Calculated properties

Compound; Symmetry; Functional; net magnetization [μB/atom]
intermetallic Np₂In₅Ga; Pbam; r2SCAN; 0.00